Simulation summary

| Crystal | Space group | Theory | Remark | Energy relative to the composition-weighted average of WOBr₄ and WOI₄ in their I4 forms [meV atom⁻¹] |
|---|---|---|---|---|
| W₂O₂I₃Br₅ | #1 | HSE | doubtful: it includes the strain energy of another functional's geometry | 4.218 |
| W₂O₂I₇Br | #1 | LDA | doubtful: it includes the strain energy of another functional's geometry | 0.721 |